| formula | symmetry | case | theory | mean outward displacement of first-shell atoms from the defect site [Å] | maximum host-atom displacement [Å] |
|---|---|---|---|---|---|
| SnPb₃SSe₂Te | Pmmm | neutral Te(S), 32-atom supercell | GGA-PBEsol | 0.122 | 0.126 |
| Hf₄Al₂CN | P3̄m1 | neutral V(Al), 32-atom supercell | GGA-PBE | -0.010 | 0.054 |
| GaAl3B2N6 | Cm | neutral B vacancy (site 2 of 2), 36-atom cell | GGA-PBEsol | 0.365 | 0.509 |
| Ga₂PAs | Cm | neutral V(P), -0.75% equibiaxial strain in (112̄0) ∥ cubic {110}, supercell size: 36 atoms | GGA-PBEsol | -0.234 | 0.760 |
| Ga₂PSb | R3m | neutral V(Ga) (next to 3 P and 1 Sb), 32-atom supercell | GGA-PBEsol | -0.492 | 2.063 |
| KMnAs | P4/nmm | neutral As(Mn), 24-atom supercell | GGA-PBEsol | 0.231 | 0.231 |
| ZrSnS₃Se | P3m1 | neutral S(Sn), 24-atom supercell | r2SCAN+D3(BJ) | 0.000 | 0.450 |
| Mo₂SeTe₃ | P3m1 | neutral Mo(Se), 24-atom supercell | rev-vdW-DF2 | -0.135 | 0.139 |
| L12 TiRh₃ | - | neutral V(Rh), 32-atom supercell | r²SCAN | -0.016 | 0.021 |
| In₃Ga₂AlAs₆ | Cm | neutral V(Ga) (site 2 of 2), 36-atom supercell | GGA-PBE | -0.197 | 0.454 |
| InGa₂Sb₃ | P3m1 | neutral V(Sb) (next to 3 Ga and 1 In), 24-atom supercell | GGA-PBE | -0.253 | 1.174 |
| Hf₄Nb₂C₃N₃ | Pm | neutral V(N) (site 1 of 3), 24-atom supercell | GGA-PBEsol | 0.040 | 0.063 |